r²SCAN run on RbKH2 (space group R-3m), (11-20) surface, 8.3 Å film (remark: doubtful: it includes the strain energy of another functional's geometry) finished: specific surface energy = 0.30 J m⁻²